- FePdV₆ [Pm3̄, cubic]: SevenNet-l3i5 (machine-learned potential) formation energy -0.15 eV/atom
- LiScS2 [R3m]: GGA-PBE formation energy -1.52 eV/atom
- Sc2YAlN4 [Cm]: GGA-PBE formation energy -1.55 eV/atom
- BiAlSb2 [P-4m2]: r2SCAN+rVV10 formation energy 0.12 eV/atom
- ordered GaTe₀.₂₅Se₀.₂₅S₀.₅ [P3m1, trigonal]: DFT-LDA formation energy -0.53 eV/atom
- GeSc₂Se₂Te₂ [I4̄m2, tetragonal]: r2SCAN meta-GGA formation energy -1.12 eV/atom
- Hf₂O₈SnZr [R3m, rhombohedral]: r2SCAN+D3(BJ)-ATM (remark: doubtful: it includes the strain energy of another functional's geometry) formation energy -3.22 eV/atom
- MoO₅Sn [Pm, monoclinic]: RPBE (remark: doubtful: it includes the strain energy of another functional's geometry) formation energy -1.47 eV/atom
- C₄CaZr [P2/m, monoclinic], ordered P1̄ structure with 67% unlike-atom pairs: PET-OMat-S (machine-learned potential) (remark: doubtful) formation energy 0.02 eV/atom
- Ge₃NiPd₅ [Amm2, orthorhombic]: SevenNet-l3i5 (machine-learned potential) formation energy -0.51 eV/atom
- α-Mg₃Sb₂: BLYP+D3(BJ) formation energy -0.44 eV/atom; vs lab value: formation enthalpy = -71.7 kcal/mol (298 K)
- cubic perovskite O₃PbSn: GGA-PBE formation energy -1.35 eV/atom
- Bi₃Gd₂SbTl₂ [P6/mmm, hexagonal]: PBE+U formation energy -0.29 eV/atom
- ordered Cd₀.₆₂₅Hg₀.₃₇₅Te [Pm, monoclinic], ordered Pm structure with 46% unlike-atom pairs: r2SCAN meta-GGA formation energy -0.42 eV/atom
- W7Co [Im-3m]: LAK (remark: doubtful) formation energy 0.10 eV/atom
- C14 Laves phase Fe₂Ti [P6₃/mmc, hexagonal]: r2SCAN meta-GGA (remark: doubtful: it includes the strain energy of another functional's geometry) formation energy -0.13 eV/atom; vs lab value: formation enthalpy = -87.4 kJ/mol (hexagonal, 298 K)